Calculated properties

At the PBEsol on HSE06 geometries level, Sn on Hf's site next to interstitial O in monoclinic HfO2 (space group P21/c) (charge -1, spin 1/2, about C1 symmetry, nucleus: Hf with 8 O at 2.05 to 2.33 Å, 2.18 Å from the atom with the most spin) (remark: this charge is never the stable one; the isotropic part lacks core polarization) shows an isotropic hyperfine coupling constant of ¹⁷⁷Hf of -16.1 MHz and a dipolar ¹⁷⁷Hf hyperfine coupling constant T (A∥ = a_iso + 2T) of -0.51 MHz.

At the HSE06 on r2SCAN geometries (VASP) level, O on Sb's site at the intrinsic stacking fault on (111) in cubic aluminum antimonide (AlSb) (space group F-43m) (charge q = +1, vs. the same site in the bulk on the polar fault's lower-energy side) (remark: not checked against measurements; uncertain by about 0.005 eV from the potential step across the fault) shows a relative energy of the site in a hexagonally stacked layer 0.5 Å from the fault centre towards the anion-terminated face of -0.044 eV and a segregation energy in a hexagonally stacked layer 3.1 Å from the fault centre towards the cation face of -0.054 eV.

At the HSE06 on r2SCAN geometries level, an In atom (bonded to 7 O; to 6 O without the defect; 2.78 Å from the defect) at interstitial H (charge -1; as a hydroxyl; nearest metals In at 2.6 Å, In at 2.8 Å, In at 2.8 Å, In at 2.8 Å and Ga at 2.8 Å) in a-In-Ga-O (cation ratio In:Ga = 2:1) (remark: such values missed their lab check, which had only other elements; a learned potential made the glass; metals trap two of the electrons, and in HSE06 such forms are almost never as stable as charge +1; includes a lasting rearrangement of the glass) shows a ¹¹⁵In NMR quadrupolar coupling parameter C_Q of 271 MHz.

According to optB88-vdW//rev-vdW-DF2, SiH2I2 adsorbed on Si-terminated IrSi(011) (axes b < a < c) precovered with 2.5 CH2CHCH2 per nm² (A = 1.57 nm²) (remark: the same calculation in rev-vdW-DF2 missed its lab check on clean surfaces; it may split as it lands) has an adsorption energy E_ads (negative = bound) of -0.60 eV.